Calculated properties

[PET-MAD-S 1.6 (machine-learned potential)] PbSnS2 (space group R-3m, No. 166), (10-10) facet, 7.1 Å thin film: surface energy = 0.26 J/m²